Calculated properties

r²SCAN gives FeCo47Si23B (space group Pm, no. 6) a formation energy from the elements of -0.30 eV atom⁻¹.
r²SCAN gives a (100) slab of Sr2P7Br (space group P213, no. 198) a γ_surf of 0.32 J m⁻².
r²SCAN predicts that the beryllium tungsten nitride BeWN2 (space group Pnnm, no. 58) has a net spin moment of 0.00 μB/atom.
r²SCAN gives the palladium arsenide Pd3As2 (space group Ibam, no. 72) a volume of 16.7 Å³/atom.
r²SCAN predicts that ReSb5O12(SO4)4 (space group P-1, no. 2) has a modulus of elasticity in shear of 38 GPa and a Young modulus of 82 GPa.
r2SCAN+rVV10 predicts that Hf3N4 (space group R-3m) has a density of 11.79 g/cm^3, a decomposition energy (negative if stable) of 76 meV per atom and an atomization energy per atom of 7.48 eV atom⁻¹. Experiment gives Hf3N4 (cubic (c-Hf3N4), I-43d) a density of 13.06 g/cm³.
r2SCANh predicts that ReSiP (space group P3m1) has a calculated band-gap energy of 0.41 eV.
r²SCAN gives CsPb26Se26Br (space group Fm-3m, no. 225) a bulk modulus B_0 of 47 GPa.